Simulation summary

Crystal	Case	Method	Remark	a_iso(¹¹⁵In) [MHz]	Smallest-magnitude eigenvalue of the In-115 hyperfine matrix [MHz]	Principal hyperfine parameter Aii of ¹¹⁵In (second largest in magnitude) [MHz]	¹¹⁵In HFCC (largest-magnitude principal component) [MHz]
InGaZnO4 in the amorphous state	In atom (neighbours O at 2.10, 2.14, 2.15, 2.19 and 2.28 Å; nearest metal Zn at 2.96 Å; 5.27 Å from the defect) at an O vacancy holding one H (charge 0; as H on metal; the missing O was bonded to 3 In and 1 Zn; nearest metals Zn at 1.8 Å, In at 2.2 Å, In at 2.4 Å, In at 2.6 Å and Zn at 3.0 Å)	LAK on r2SCAN geometries	not checked against measurements; a learned potential made the glass; it may ionize in a larger cell; the isotropic part lacks core polarization; this form is never the stable one in HSE06	74.0	73.0	73.0	76.0